Calculated properties

gas-phase reaction InMe2(NiPr2) → InHMe2 + iPrN=CMe2 by transition-state theory on CCSD(T)//PBE0-D3(BJ) (remark: not checked against measurements) → log10 of the high-pressure rate constant in s⁻¹ (200 °C) -0.6, log10 of the high-pressure rate constant in s⁻¹ (300 °C) 1.9
gas-phase reaction ZrCl3(OtBu) → ZrCl3(OH) + Me2C=CH2 by transition-state theory on PBE0-D3(BJ) (remark: not checked against measurements) → log10 of the high-pressure rate constant in s⁻¹ (400 °C) -0.9
gas-phase reaction B(OtBu)3 → B(OH)(OtBu)2 + Me2C=CH2 by transition-state theory on r2SCAN-D4//PBE0-D3(BJ) (remark: not checked against measurements) → log10 of the high-pressure rate constant in s⁻¹ (400 °C) -2.4
gas-phase reaction In(NMe2)3 → InH(NMe2)2 + MeN=CH2 by transition-state theory on PBE0-D3(BJ) (remark: not checked against measurements) → log10 of the high-pressure rate constant in s⁻¹ (300 °C) -1.0, log10 of the high-pressure rate constant in s⁻¹ (400 °C) 1.2